monoclinic ZrO₂(1̄11), starting from the bare surface, with 2 Br put in place of O at 5.3 per nm², recoil ejection of ZrBr2 from the surface, outward normal recoil of the entire ZrBr₂ group, E = 12.04 eV (2 Zr-O + 2 Zr-Br bonds to the substrate, Zr depth 1.93 Å from the topmost atom), 1.33 nm² lateral cell, 0 K, 1 trajectory, ejected fragment = kicked atoms + ligands carried along − any that split off
functional: r2SCAN molecular dynamics
remark: may be off, as the trajectory didn't conserve energy well
fragment rise at 16.96 fs: 0.51 Å
fragment rise at 34.95 fs: 1.00 Å
fragment rise at 55.49 fs: 1.51 Å
fragment rise at 79.11 fs: 2.06 Å
fragment rise at 103.11 fs: 2.54 Å
fragment rise at 132.22 fs: 3.03 Å